First-principles data

Within PET-OMAD-S (machine-learned potential), lanthanum on the barium site in cubic BaMoO3 (substituted fraction x = 1/8) is found to have a substitution energy of 1.37 eV.
Within HSE06, indium on the gallium site in AgGaSTe (Cc) (substituted fraction x = 1/8) is found to have a substitution energy of 0.15 eV.
Cadmium on the gallium site in scandium nickel gallium germanide (Sc2Ni4GaGe3) (P-4m2) (substituted fraction x = 1/4) was studied in r²SCAN+rVV10, where its substitution energy equals 1.50 eV.
Arsenic on the bismuth site in calcium bismuth oxide (Ca4Bi2O) (I4/mmm) (substituted fraction x = 1/10) was studied in PBEsol, where its substitution energy equals -0.55 eV.
Silver on the zinc site (site 2 of 2) in monoclinic ZnP2 (substituted fraction x = 1/16) was studied in PET-OMat-S (machine-learned potential), where its substitution energy equals 0.92 eV.
Within PBEsol, magnesium on the titanium site in D019 Ti3Al (substituted fraction x = 1/18) is found to have a substitution energy of 0.94 eV.
As substituting for W in W2B (I4/mcm) (1 in 16) was studied in LDA (remark: doubtful: it includes the strain energy of another functional's geometry), where its substitution energy equals 2.53 eV.
Within TM, antimony on the palladium site in intermetallic Pd3In (Pm-3m) (substituted fraction x = 1/24) (remark: doubtful: it includes the strain energy of another functional's geometry) is found to have a substitution energy of -1.20 eV.
Silicon on the aluminum site (site 1 of 3) in intermetallic Sr2MgAu3Al4 (C222) (substituted fraction x = 1/12) was studied in PBEsol, where its substitution energy equals 0.28 eV.
Within PBEsol, zirconium on the tin site in chalcopyrite CdSnAs2 (I-42d) (substituted fraction x = 1/8) is found to have a substitution energy of -0.44 eV.
Within LDA, tin on the germanium site in wurtzite-derived MgGeN2 (substituted fraction x = 1/8) (remark: doubtful: it includes the strain energy of another functional's geometry) is found to have a substitution energy of 1.24 eV.
Antimony on the titanium site in Hf2TiSiO8 (I-4m2) (substituted fraction x = 1/4) was studied in r²SCAN+D3(BJ)-ATM (remark: doubtful: it includes the strain energy of another functional's geometry), where its substitution energy equals 7.92 eV.
Within vdW-DF2, zirconium on the hafnium site (next to 9 Au and 1 Pd) in intermetallic Hf2PdAu3 (P4mm) (substituted fraction x = 1/8) (remark: doubtful: it includes the strain energy of another functional's geometry) is found to have a substitution energy of -0.13 eV.
Within r²SCAN+SOC, germanium on the carbon site (site 3 of 7) in hafnium niobium titanium carbide (Hf4Nb2TiC7) (Imm2) (substituted fraction x = 1/14) (remark: doubtful: it includes the strain energy of another functional's geometry) is found to have a substitution energy of 3.14 eV.
Lanthanum on the niobium site in ferroelectric LiNbO3 (R3c) (substituted fraction x = 1/8) was studied in LDA (remark: doubtful: it includes the strain energy of another functional's geometry), where its substitution energy equals 4.94 eV.
Titanium on the tin site in A15 Mo3Sn (substituted fraction x = 1/8) was studied in HSE06, where its substitution energy equals -0.55 eV.
Barium on the europium site in intermetallic EuPt4In (F-43m) (substituted fraction x = 1/4) was studied in PBEsol, where its substitution energy equals 1.21 eV.
Within HSE06, beryllium on the germanium site in hafnium germanide (Hf5Ge3) (P63/mcm) (substituted fraction x = 1/12) (remark: doubtful) is found to have a substitution energy of 1.62 eV.
Within PBEsol, cadmium on the aluminum site (11-fold site) in intermetallic Ni6ZnAl8 (R-3) (substituted fraction x = 1/16) is found to have a substitution energy of 1.38 eV.
Niobium on the tantalum site in CsB2TaO6 (Pmn21) (substituted fraction x = 1/4) was studied in SevenNet-0+D3(BJ) (machine-learned potential), where its substitution energy equals 1.31 eV.
Tantalum on the yttrium site (16-fold site) in intermetallic Y3Cu7Zn2 (C2/m) (substituted fraction x = 1/9) was studied in r2SCAN, where its substitution energy equals 1.76 eV.
Silver on the selenium site (site 2 of 2) in β-SeO2 (substituted fraction x = 1/8) was studied in SevenNet-0 (machine-learned potential) (remark: doubtful: it includes the strain energy of another functional's geometry), where its substitution energy equals 2.09 eV.
Within PET-OMat-S (machine-learned potential), lithium on the copper site in hafnium copper gallium carbide (Hf4CuGaC2) (P-6m2) (substituted fraction x = 1/4) is found to have a substitution energy of 0.57 eV.
Within MACE-MPA-0 (machine-learned potential), Au substituting for Fe in tetragonal Fe2B (I4/mcm) (1 in 16) is found to have a substitution energy of 2.16 eV.